Calculated properties

1. Ga2In2PSb3 (No. 115): TPSS (remark: doubtful: it includes the strain energy of another functional's geometry) formation enthalpy -0.11 eV/atom
2. PdCo2Ti3Si3 (No. 38): MS2 (remark: doubtful: it includes the strain energy of another functional's geometry) formation enthalpy -0.71 eV/atom
3. Sn2Pb4SeTe5 (No. 156): HSE (remark: doubtful: it includes the strain energy of another functional's geometry) formation enthalpy -0.41 eV/atom
4. Pb2STe (No. 26): SevenNet-l3i5 (machine-learned potential) formation enthalpy -0.42 eV/atom
5. Ru2Ge3 (No. 15): r²SCAN formation enthalpy -0.21 eV/atom
6. Ga4CdSb4Se (No. 160): r²SCAN formation enthalpy -0.32 eV/atom
7. Ni2Cu2LiLa (No. 164): r²SCAN formation enthalpy -0.06 eV/atom
8. CrHf2 (No. 12): PET-OMat-S (machine-learned potential) formation enthalpy 0.11 eV/atom
9. BiTaS4 (P2/m): LDA formation enthalpy -0.74 eV/atom
10. Zn2Pb3S2Te3 (No. 8): PET-OMAD-S (machine-learned potential) formation enthalpy -0.35 eV/atom
11. AuMnAgAsTe4 (No. 82): GGA-PBEsol formation enthalpy 0.09 eV/atom
12. Al3Ga2PdLi3 (No. 189): HSE formation enthalpy -0.45 eV/atom